Calculated properties

According to HSE06, Te3Se [C2/m] has a calculated band gap Eg of 0.0 eV.